- SrO (Fm-3m, no. 225), decohesion between adjacent (100) planes, separated between two adjacent mixed Sr–O layers, originally 2.58 Å apart: HSE06 on r2SCAN geometries (remark: not checked against measurements) relaxed cleavage energy (sum over both faces, 1×1 cell) 1.096 J m⁻²
- HfC (Fm-3m, no. 225), decohesion between adjacent (111) planes, interlayer spacing 1.34 Å at the cut, Hf termination on one face and C on the other: r²SCAN (remark: not checked against measurements; r2SCAN probably overstates the clean faces' magnetism; may depend on the slab's thickness) relaxed cleavage energy (sum over both faces, 1×1 cell) 10.50 J m⁻²